DFT-PBEsol gives a neutral Bi antisite on the Mn site in RaMn2Bi2 in I4/mmm (supercell size: 25 atoms) a density of states within about 0.4 eV of the Fermi level of 0.412 states/eV per atom, a spin polarisation near the Fermi level of -19.52 %, a net spin moment of the cell of 4.007 μB and a largest spin moment on one atom of 3.861 μB.
MS-B86bl predicts that As at the S position (site 4 of 7) in Hf3ZrS7Te in P3m1 (sublattice concentration 1/28) has a density of states within about 0.4 eV of the Fermi level of 0.175 states/eV per atom.
optB88-vdW predicts that Ni substituting for Pt in PtZn7 in Fm-3m (1 in 4) has a density of states within about 0.4 eV of the Fermi level of 0.264 states/eV per atom.
HSE12s predicts that N at the O position in Ra2ScPtO6 in Fm-3m (sublattice concentration 1/24) (remark: doubtful: the cells may be in different spin or electronic states, so their differences needn't come from the stated change) has a density of states within about 0.4 eV of the Fermi level of 0.419 states/eV per atom.
optB88-vdW gives a neutral C interstitial in Ti2WTa2C5 in R3m (40-atom cell) a density of states within about 0.4 eV of the Fermi level of 0.266 states/eV per atom.
DFT-PBEsol predicts that Rb3PtO4 in I4/mmm has a density of states within about 0.4 eV of the Fermi level of 0.953 states/eV per atom.
DFT-r2SCAN gives Hf2Ga2Al in P4/mbm a density of states within about 0.4 eV of the Fermi level of 0.413 states/eV per atom.
DFT-PBEsol predicts that Ba3ScSn2O9 in P-3m1 has a density of states within about 0.4 eV of the Fermi level of 0.611 states/eV per atom.
DFT-r2SCAN predicts that Bi at the Sb position in Ca6PdSb2 in P-62m (sublattice concentration 1/6) has a density of states within about 0.4 eV of the Fermi level of 0.551 states/eV per atom.
DFT-r2SCAN gives a neutral Ge-on-Si antisite (site 4 of 4) in Ge7Si4C in Cm (36-atom cell) a density of states within about 0.4 eV of the Fermi level of 0.067 states/eV per atom.
DFT-PBEsol gives a neutral vacancy on the Si sublattice (site 2 of 4) in Ge5Si4C in Imm2 (supercell size: 50 atoms) a density of states within about 0.4 eV of the Fermi level of 0.135 states/eV per atom.
optPBE-vdW predicts that a neutral vacancy on the Se sublattice (next to 6 Sn) in InSn3Se4 in P4/mmm (supercell size: 32 atoms) has a density of states within about 0.4 eV of the Fermi level of 0.250 states/eV per atom.
DFT-r2SCAN gives Fe4NiGa2 in R-3m a density of states within about 0.4 eV of the Fermi level of 0.552 states/eV per atom, a spin polarisation near the Fermi level of -29.99 % and a largest spin moment on one atom of 2.675 μB.
DFT-HSE06 predicts that a neutral Au antisite on the Al site (site 2 of 3) in La2Au3AgAl4 in P-4m2 (supercell size: 30 atoms) has a density of states within about 0.4 eV of the Fermi level of 0.465 states/eV per atom.
DFT-r2SCAN gives Ag3VF8 in C222 a density of states within about 0.4 eV of the Fermi level of 0.538 states/eV per atom.
optB86b-vdW gives Pd5InSe in P4/mmm a density of states within about 0.4 eV of the Fermi level of 0.434 states/eV per atom.
r2SCAN+SOC predicts that neutral H at an interstitial site in Mo12Ir2PtAl in Pmm2 (supercell size: 32 atoms) has a density of states within about 0.4 eV of the Fermi level of 0.797 states/eV per atom.
GFN1-xTB (tight binding) predicts that Sb substituting for Mo (site 3 of 3) in TiMo3S5Se3 in Cm (1 in 6) (remark: doubtful: it relaxed to a cell whose proportions differ from the given one's by over 8%) has a density of states within about 0.4 eV of the Fermi level of 0.417 states/eV per atom.
DFT-PBEsol predicts that a neutral vacancy on the Ca sublattice in Ca2YCu9 in C2/m (supercell size: 36 atoms) has a density of states within about 0.4 eV of the Fermi level of 0.455 states/eV per atom.
DFT-HSE06 gives Pd at the Ru position (site 1 of 3) in Sc6Ru5Fe in C2/m (sublattice concentration 1/10) a density of states within about 0.4 eV of the Fermi level of 0.407 states/eV per atom, a spin polarisation near the Fermi level of -8.01 %, a net spin moment of the cell of 5.107 μB and a largest spin moment on one atom of 3.182 μB.
WC gives La3Cu4Zn7 in C2/m a density of states within about 0.4 eV of the Fermi level of 0.557 states/eV per atom.
HSE12s gives In2Ga2N3As in Cm a density of states within about 0.4 eV of the Fermi level of 0.083 states/eV per atom.
DFT-r2SCAN predicts that W at the Bi position in Sc4BiTe2Se in P2/m (sublattice concentration 1/4) has a density of states within about 0.4 eV of the Fermi level of 0.582 states/eV per atom.
HISS predicts that Zr6AlO in R-3 has a density of states within about 0.4 eV of the Fermi level of 0.579 states/eV per atom.